Computed values

P substituting for Se (P_Se) in Cd5 Se2 Te3 in Cm (1 in every 6 substituted) was studied in HSE06 (remark: doubtful: the k-mesh, or the interpolation on it, may be too coarse), where its calculated widest band gap in the vicinity of the Fermi level equals 1.288 eV. Measurements on undoped CdSe0.4Te0.6 (alloy) find a band gap of 1.32 eV (minimum of gap versus composition).